Calculated properties

According to ωB97M-V//ωB97X-D3(BJ), gaseous BMe2(OH2) (name: aquadimethylboron) (remark: not checked against measurements) has a vertical IE of 5.85 eV, an adiabatic IE of 4.48 eV, an adiabatic electron affinity (AEA) with the anion as a loose complex of fragments of 0.53 eV and a VDE of the anion (dissociated into weakly bound fragments) of 1.01 eV.

At the PBE0-D3(BJ)//ωB97X-D3(BJ) level, gaseous SnMe(NH2)2 (name: diamido(methyl)tin) (remark: not checked against measurements) shows a vertical IE of 7.13 eV, an adiabatic IE of 6.31 eV, a VEA of 1.02 eV, an adiabatic electron affinity EA_ad of 1.68 eV and a VDE of the anion of 2.39 eV.

According to B2GP-PLYP-D3(BJ)//ωB97X-D3(BJ), gaseous GaMe(AsH3) (name: (arsine)(methyl)gallium) (remark: not checked against measurements) has a vertical IE of 7.40 eV and an adiabatic IE of 6.97 eV.

According to ωB97M-V//ωB97X-D3(BJ), gaseous dmap (name: 1-dimethylamino-2-propoxyl radical) (remark: not checked against measurements) has a vertical IE of 8.11 eV, an adiabatic ionization energy (rearranged cation) of 4.77 eV, a VEA of 1.55 eV and a VDE of the anion of 2.06 eV.